DFT results

| compound | symmetry | theory | ΔEf [eV per atom] |
|---|---|---|---|
| Ba2TiPbO6 | P4/mmm | SCAN | -2.69 |